DFT results

K4ScNp3Se8 (space group R-3m) | r2SCAN+rVV10 | calculated E<sub>g</sub> (with SOC): 0.32 eV
Rb2HoBiSe4 (space group P2/m) | HSE06 hybrid DFT (remark: 4f levels left out) | calculated E<sub>g</sub> (with SOC): 1.92 eV | calculated smallest direct gap including spin–orbit coupling (SOC): 2.02 eV
Ba<sub>4</sub>AuBiI<sub>2</sub> (space group P2/m, no. 10) | r2SCAN+rVV10 | calculated E<sub>g</sub> (with SOC): 0.00 eV
Li<sub>3</sub>TmBi<sub>2</sub>Se<sub>6</sub> (space group C2/m, no. 12) | HSE06 hybrid DFT (remark: 4f levels left out) | calculated E<sub>g</sub> (with SOC): 1.55 eV | calculated smallest direct gap including spin–orbit coupling (SOC): 1.94 eV
Tl<sub>3</sub>DyBi<sub>2</sub>S<sub>6</sub> (space group C2/m, no. 12) | HSE06 hybrid DFT (remark: 4f levels left out) | calculated E<sub>g</sub> (with SOC): 1.16 eV | calculated smallest direct gap including spin–orbit coupling (SOC): 1.58 eV
PbTmInBr6 (space group P-31c) | HSE06 hybrid DFT (remark: 4f levels left out) | calculated E<sub>g</sub> (with SOC): 3.10 eV | calculated smallest direct gap including spin–orbit coupling (SOC): 3.12 eV
IrZrLi4O6 (space group C2, monoclinic) | r2SCAN meta-GGA | calculated E<sub>g</sub> (with SOC): 0.50 eV
Cs<sub>2</sub>PuI<sub>5</sub>Cl (space group I4mm, no. 107) | r2SCAN+rVV10 | calculated E<sub>g</sub> (with SOC): 0.55 eV
PbTbCuSe3 (space group Pnma) | HSE06 hybrid DFT (remark: 4f levels left out) | calculated E<sub>g</sub> (with SOC): 1.71 eV | calculated smallest direct gap including spin–orbit coupling (SOC): 1.89 eV
K<sub>3</sub>U<sub>2</sub>VTe<sub>6</sub> (space group C2/m, no. 12) | r2SCAN+rVV10 | calculated E<sub>g</sub> (with SOC): 0.25 eV
Cs<sub>3</sub>Pm<sub>2</sub>BiSe<sub>6</sub> (space group C2/m, no. 12) | HSE06 hybrid DFT (remark: 4f levels left out) | calculated E<sub>g</sub> (with SOC): 2.69 eV | calculated smallest direct gap including spin–orbit coupling (SOC): 2.74 eV
PbPmInBr<sub>6</sub> (space group P-31c, no. 163) | HSE06 hybrid DFT (remark: 4f levels left out) | calculated E<sub>g</sub> (with SOC): 3.11 eV | calculated smallest direct gap including spin–orbit coupling (SOC): 3.11 eV